Within HSE06 hybrid DFT, the (110) surface of Hf<sub>2</sub>MoPd (space group #123) (9.3 Å film) is found to have a work function of 4.15 eV. Within HISS, a (100)-oriented film of Pd<sub>7</sub>In (about 8 Å thick, with Mg for the outermost In) is found to have a work function of 4.88 eV. The (11-20) surface of NbPtGe (space group #187) (12.9 Å film) was studied in r2SCAN meta-GGA, where its work function equals 4.69 eV. Within HSE06 hybrid DFT, the (100) surface of MgPt<sub>2</sub>Ni (space group #139) (3.9 Å film) (remark: doubtful) is found to have a work function of 4.18 eV. A (100) film of Ti2In5 (about 10 Å thick, with Ga for the outermost In) was studied in r2SCAN meta-GGA (remark: doubtful), where its work function equals 4.22 eV. The (11-20) surface of Ag<sub>4</sub>CuIn<sub>3</sub> (space group #156) (6.1 Å film) was studied in DFT-LDA, where its work function equals 4.31 eV. Within DFT (PBEsol), the (001) surface of δ-NbNi<sub>3</sub> (13.5 Å film) is found to have a work function of 4.31 eV. Within DFT (PBEsol), the (111) surface of Hf<sub>2</sub>Ru<sub>6</sub>C (space group #225) (18.3 Å film) is found to have a work function of 4.85 eV. The (100) surface of CaPd<sub>2</sub>GaGe (space group #129) (8.3 Å film) was studied in r2SCAN meta-GGA, where its work function equals 3.83 eV. Within HSE06 hybrid DFT, the (0001) surface of Mg<sub>3</sub>Y<sub>2</sub>Au<sub>4</sub> (space group #164) (9.5 Å film) is found to have a work function of 3.61 eV. Within r²SCAN+rVV10, the (101) surface of Hf<sub>5</sub>Ru<sub>4</sub>Co (space group #123) (12.5 Å film) is found to have a work function of 3.69 eV. Within r2SCAN meta-GGA, the (100) surface of YIrSi<sub>3</sub> (space group #107) (4.2 Å film) is found to have a work function of 4.45 eV. Within r2SCAN meta-GGA, a (100)-oriented film of CaRuSn (about 9 Å thick (on the ordered crystal's own axes), with Cd for the outermost Ca) (remark: doubtful: a label or description may not fit the structure that was computed) is found to have a work function of 4.31 eV. Within DFT-LDA, the (110) surface of MgYScAl (space group #216) (7.5 Å film) is found to have a work function of 3.48 eV. Within DFT-LDA, the (110) surface of La2Sb (space group Pnma) (8.1 Å film) is found to have a work function of 3.22 eV. Within TM, the (11-20) surface of V<sub>2</sub>GaC (space group #160) (5.8 Å film) is found to have a work function of 3.75 eV. The (110) surface of ZnGaBi (space group #216) (18.6 Å film) was studied in rev-vdW-DF2, where its work function equals 4.23 eV. Within DFT (PBEsol), the (311) surface of Pd<sub>3</sub>In (space group #221) (4.8 Å film) is found to have a work function of 4.71 eV. The (101) surface of Hf4ZnGa (space group P4/mcc) (4.0 Å film) was studied in r2SCAN meta-GGA, where its work function equals 3.84 eV. Within r2SCAN meta-GGA, the (10-10) surface of MgRh<sub>2</sub> (space group #194) (4.4 Å film) is found to have a work function of 4.14 eV. The (100) surface of Y<sub>4</sub>ZnGa<sub>3</sub> (space group #44) (4.0 Å film) was studied in BEEF-vdW, where its work function equals 2.99 eV. The (010) surface of Y<sub>2</sub>ScRh<sub>3</sub> (space group #65) (14.1 Å film) was studied in HSE06 hybrid DFT, where its work function equals 3.37 eV. Within DFT (PBEsol), the (100) surface of Ba3In2Ge2 (space group Immm) (11.2 Å film) is found to have a work function of 3.18 eV. Within r2SCAN meta-GGA, a (100) film of Ba2TaAs3 (about 13 Å thick (on the ordered crystal's own axes), with P for the outermost As) is found to have a work function of 1.92 eV.